r2SCAN predicts that an O atom (bonded to 1 In, 1 Ga and 1 Zn; 2.95 Å from the defect) at an O vacancy holding two H (charge 0; as two H on metals; the missing O was bonded to 2 In, 1 Ga and 1 Zn; nearest metals In at 2.0 Å, Ga at 2.3 Å, In at 2.5 Å, Zn at 2.5 Å and Zn at 3.4 Å) in reduced-density amorphous InGaZnO<sub>4</sub> (ρ = 4.75 g cm⁻³) (remark: not checked against measurements; a learned potential made the glass; with the core hole its sign may differ) has an O 1s binding energy shift without final-state effects, relative to the O average in the defect-free film of -0.04 eV and an initial-state chemical shift of the O 1s XPS binding energy from the same atom's defect-free value of -0.02 eV.